bare, unpassivated (10-10) GaN, surface N atom (bonded to 3 Ga, and to Mo of the adsorbate; 0.1 Å above the adsorbate-free surface's top heavy atom) beside reacted MoO2Cl2 (split into ClMoO2 (on Ga and N) and Cl (on Ga)), at a coverage of 1.01/nm² | r2SCAN+rVV10 (remark: other products may be lower) | shortest N–Ga bond length 1.99 Å | length of the longest nitrogen–gallium bond 2.02 Å | N–Mo bond length to the adsorbate 1.95 Å
glassy Hf$_{2}$Si$_{2}$O$_{5}$N$_{2}$, reaction Si-N + NH3 → Si-NH2 + H-N of one molecule with one Si-N bond, at one 1.78 Å bond picked for a low transition state and for a low product, with the attacked Si bonded to 3 O and 1 N, and the leaving N to 3 Si at angles of 116° and 120° to the bond | r2SCAN+rVV10 (remark: a learned potential made the glass; other bonds change too) | change in zero-point energy on reaction (from the free molecule and the empty glass) 0.13 eV
gaseous ZrI4, name: zirconium tetraiodide | B2GP-PLYP-D3(BJ)//ωB97X-D3(BJ) (remark: not checked against measurements) | ionization energy (adiabatic) 9.21 eV | electron affinity (adiabatic) 1.89 eV
SiH$_{3}$OC(CH$_{3}$)(CHC(CH$_{3}$)(O)) adsorbed on the Mo (321) facet | rev-vdW-DF2 (remark: this method missed its lab check; a lower, chelated state may have been missed; some starts fell apart, so it may be short-lived) | adsorption energy E$_{ads}$ (negative = bound) -4.22 eV | E$_{form}$ using CH$_{4}$, H$_{2}$O, SiH$_{4}$ and H$_{2}$ gases as references 0.92 eV
substitutional N at the O site in a-InGaZnO with In:Ga:Zn = 1:3:2, O site with Ga–O = 1.85 Å and In–O = 2.09, 2.09 Å before defect formation, E$_{F}$ = E$_{CBM}$, chemical potentials from ½N$_{2}$ and ½O$_{2}$ | r²SCAN (remark: a learned potential made the glass; not checked against measurements, and a related check on crystals missed; one site in one model) | defect formation energy, q = +1 5.20 eV | defect formation energy, q = -1 4.23 eV
O vacancy with added H near the interface of amorphous Al2O3 on β-Ga2O3(-201), distance from interface 1 into the amorphous Al$_{2}$O$_{3}$: 1.1 Å | r²SCAN (remark: one site in one model; a lower structure may be missing; the passivant doesn't stay bonded at the defect; a nearby site is lower; a lower state of another sort isn't counted; not checked against measurements) | passivation reaction energy (negative if exothermic) exchanging atoms with H2 molecules (Fermi level at mid-gap of β-Ga2O3) -0.29 eV
amorphous Al2O3 with 7.2 OH per nm², intact adsorbed H2O2, coverage 0.90 per nm² | r2SCAN on r2SCAN+rVV10 geometries (remark: one small patch, and a learned potential made the glass; the surface is metastable, as it has a lower form) | adsorbate-induced vacuum level shift relative to the adsorbate-free surface -0.11 eV
aqueous cleavage of the Si-As bond of Si(OH)3-AsH2 (a cluster model of arsenic-doped silicon) by HF, extra explicit waters: 3, etchant: 1 M, mechanism: associative | ωB97M-V/SMD//B3LYP-D4 (remark: this method missed its lab check; in ωB97M-V/SMD it lies below a neighboring minimum, so is no barrier from that side) | G(TS3, 2 H transfers) − ΣG(isolated reactants) at 25 °C 30.0 kJ mol⁻¹